{"formula": "Mg7 Sc1", "sg": "Fm3̄m", "xc": "DFT-HSE06", "density of states within about 0.4 eV of the Fermi level [states/eV per atom]": 0.606}
{"formula": "As1 Bi2 Sb1 Sc4", "sg": "P2/m", "xc": "BEEF-vdW", "density of states within about 0.4 eV of the Fermi level [states/eV per atom]": 0.250}